the gas-phase dissociation BCl3(PH3) → BCl3 + PH3 | B2GP-PLYP-D3(BJ)//ωB97X-D3(BJ) (remark: not checked against measurements) | bond cleavage energy at 0 K: 0.27 eV